DFT results

With HSE12, we obtain for calcium iridium germanide (Ca3Ir2Ge4) (C2/m) a density of electronic states g(E) within roughly 0.4 eV on either side of the Fermi level of 0.310 states/eV per atom. Calculations on Zr6AgIn (Pm-3) with LDA yield a density of electronic states g(E) within roughly 0.4 eV on either side of the Fermi level of 1.007 states/eV per atom. Calculations on yttrium palladium arsenide (YPdAs) (P4/nmm) with HSE06 yield a density of electronic states g(E) within roughly 0.4 eV on either side of the Fermi level of 0.059 states/eV per atom. With HSE06, we obtain for strontium ruthenium cobalt silicide (Sr2RuCoSi2) (P-4m2) a density of electronic states g(E) within roughly 0.4 eV on either side of the Fermi level of 0.430 states/eV per atom.